Calculated properties

formula; symmetry; functional; photon energy at which the direct absorption coefficient reaches 1 μm⁻¹ [eV]; calculated energy difference ΔE (absorption onset minus band gap) [eV]; photon energy at which the direct absorption coefficient reaches 10 μm⁻¹ [eV]; 589 nm absorption coefficient due to k-conserving transitions [per μm]; photovoltaic efficiency limit of a 0.5 μm film from direct optical transitions [%]
La2Ni2O5; P4_2/m; r2SCAN+U shifted to the HSE06 gap; 3.39; 0.09; 3.75; 0.00; 1.7